crystal & space group & case & theory & remark & result \\
\hline
VNb2TaO8 & Imm2 & (010) surface, 3.4 Å film & HSE06 hybrid DFT & not the ground state & magnetic moment 0.2 μB/atom \\
GdNiAl4Ge2 & #166 & Sn incorporated on the Ge sublattice, 1 in 8 & r2SCAN meta-GGA & - & ΔE_sub 0.9 eV \\
Ti2Si3 & #194 & neutral Si vacancy (7-fold site), 40-atom cell & r2SCAN meta-GGA & - & density of states within about 0.4 eV of the Fermi energy 0.533 states/eV per atom \\
TiSn2PtSe8 & #156 & neutral Sn vacancy (site 2 of 2), 36-atom cell, from the pure elements & r2SCAN+rVV10 & - & formation enthalpy 4.5 eV \\
Ta6W5Al & #71 & - & DFT (PBEsol) & - & density of states within about 0.4 eV of the Fermi energy 0.664 states/eV per atom; shear modulus (VRH average) 97.39 GPa; Young's modulus (Voigt–Reuss–Hill average) 258.0 GPa; polycrystalline Poisson's ratio ν (Hill average) 0.324; longitudinal wave velocity of the polycrystalline aggregate 4.693 km s⁻¹; vt (polycrystal) 2.393 km s⁻¹ \\
Ga5AlPAs5 & #8 & neutral As vacancy (site 4 of 5), 36-atom cell, from the pure elements & r2SCAN meta-GGA & - & formation enthalpy 3.8 eV \\
LaZn2GaGe & #44 & - & DFT (PBEsol) & - & cell volume per atom 19 Å³ per atom \\
ordered W0.6Mo0.4S1.4Se0.6 & #8 & ultrathin sheet, 2 layers & r2SCAN meta-GGA & doubtful & ionisation energy 4.9 eV \\
Yb7Au3 & #186 & Y incorporated on the Yb sublattice (site 1 of 3), 1 in 28 & BEEF-vdW & - & density of states within about 0.4 eV of the Fermi energy 0.636 states/eV per atom \\
Ti2Zn3Al3 & Pmmm & neutral Zn vacancy (next to 6 Al, 4 Ti and 2 Zn), 32-atom cell, from the pure elements & MACE-MPA-0 (machine-learned potential) & - & formation enthalpy 1.7 eV \\
TaSn(001) surface & #198 & 8.1 Å film & HSE06 hybrid DFT & - & work function 4.2 eV \\
Sn11Si & #5 & - & HSE06 hybrid DFT & - & formation energy per atom 0.1 eV/atom \\
ordered HgS0.1Se0.1Te0.8 & #1 & neutral O in an interstitial position, 40-atom cell, from the pure elements & SevenNet-l3i5 (machine-learned potential) & - & formation enthalpy -0.6 eV \\
ordered BaSe0.25Te0.75 & #65 & P incorporated on the Se sublattice, 1 in 4 & DFT (PBEsol) & - & net spin magnetisation per cell 1 Bohr magnetons; maximum site-projected spin moment 0.555 Bohr magnetons \\
Cu2SiTe3 & Fdd2 & (010) surface, 18.7 Å film & DFT (PBEsol) & doubtful & work function 4.8 eV \\
In3B2P2As3 & #8 & Si incorporated on the As sublattice (next to 1 B), 1 in 9 & r2SCAN+D3(BJ)-ATM & - & density of states within about 0.4 eV of the Fermi energy 0.083 states/eV per atom \\
GaScAlN2P & #8 & - & r2SCAN meta-GGA & - & mass per unit volume 3.688 g/cm³; average nearest-neighbour interatomic distance 2.011 Å; lattice parameter a 18.31 Å; b-axis length 3.546 Å; length of lattice vector c 5.567 Å; lattice angle β of the conventional cell 91.60 degrees \\
PtNi4CuAl6 & #99 & neutral Ni vacancy (site 3 of 4), 24-atom cell & r2SCAN meta-GGA & - & mean radial displacement of the defect's first coordination shell (positive outward) -0.054 Å; maximum atomic displacement in the host lattice 0.063 Å \\
Zr6MnSn2 & #189 & - & DFT-LDA & - & cell volume per atom 20 Å³ per atom \\
KNaLaNbO5 & P4/nmm & Ru substituting for Nb, 1 in 4 & r2SCAN meta-GGA & doubtful: differences from other cells or methods may come from unequal k-meshes, smearings or other settings & maximum site-projected spin moment 1.583 Bohr magnetons \\
FeN4 & P-1 & - & DFT (PBEsol) & - & cell volume per atom 7 Å³ per atom \\
Hf2MoSi2 & #127 & - & PET-OMat-S (machine-learned potential) & - & formation energy per atom -0.8 eV/atom \\
antifluorite Na2Se & Fm-3m & neutral H interstitial, 24-atom cell & DFT (PBEsol) & - & net spin magnetisation per cell 1 Bohr magnetons; maximum site-projected spin moment 0.147 Bohr magnetons \\
Sr5CaO6(010) surface & #12 & 16.1 Å film & DFT-LDA & - & ionisation energy 3.4 eV \\
HfTi5N4 & P-1 & S substituting for N (next to 1 Hf and 5 Ti), 1 in 12 & r2SCAN meta-GGA & - & ΔE_sub 2.5 eV \\
Ag2SnSe2Te & Cmc21 & - & PET-OMAD-S (machine-learned potential) & - & bulk elastic modulus 46 GPa \\
RhZn2Ga & P63/mmc & (0001) surface, 7.9 Å film & optB88-vdW & doubtful & density of states within about 0.2 eV of the Fermi energy 0.433 states/eV per atom \\
Sn5Ge3Si4 & #1 & neutral Si vacancy (next to 2 Ge, 1 Si and 1 Sn), 24-atom cell, from the pure elements & DFT-LDA & doubtful & formation enthalpy 1.3 eV \\
ordered Mg0.5Cd0.5S0.5Se0.5(100) surface & #31 & 10.4 Å film & r2SCAN meta-GGA & - & surface energy γ 0.5 J m⁻² \\
Sc4GeTeSe2 & #10 & - & r2SCAN meta-GGA & - & density of states within about 0.4 eV of the Fermi energy 0.424 states/eV per atom \\
KRbSn2O3 & R-3m & - & DFT (PBEsol) & - & hole conductivity effective mass (directional harmonic mean) 0.183 m₀ \\
HfGe3O8 & P2/m & - & r2SCAN meta-GGA & - & calculated max. energy gap near EF 2.283 eV; calculated E_LUMO − E_HOMO 2.283 eV \\